First-principles data

Formula; System; Functional; Remark; Quadrupole coupling C_Q of ⁶⁷Zn [MHz]; Field-gradient asymmetry η
non-crystalline InGaZnO₄; "Zn atom (bonded to 4 O; to 5 O without the defect; 2.49 Å from the defect) at an O vacancy holding one H (charge +1; as H on metal; the missing O was bonded to 2 In and 2 Zn; nearest metals Zn at 1.9 Å, In at 2.0 Å, In at 2.4 Å, Zn at 2.5 Å and Zn at 3.8 Å)"; r2SCAN meta-GGA; "such values missed their lab check; a learned potential made the glass"; -32.7; 0.78